| Compound | Symmetry | System | Method | Remark | Result |
|---|---|---|---|---|---|
| Ag5Pb2O6 | P-31m | neutral Pb-on-Ag antisite (6-fold site), 26-atom cell, from the pure elements | SCAN | doubtful: it includes the strain energy of another functional's geometry | E$_f$ -0.08 eV |
| ZrGe$_2$SiO$_8$ | Pm | - | TASK | - | electron effective mass m* 0.64 m₀ |